| formula | symmetry | case | method | QTAIM (Bader) net atomic charge of Cr at the saddle point [e] | μ(Cr) at the transition state [μB] | defect relaxation volume in the saddle-point configuration [Å^3] | nearest chromium-carbon distance at the transition state [Å] | nearest chromium-tungsten distance at the transition state [Å] |
|---|---|---|---|---|---|---|---|---|
| W<sub>2</sub>C | P-31m | diffusion of interstitial Cr | r²SCAN | 0.48 | 1.03 | 13.0 | 2.13 | 2.28 |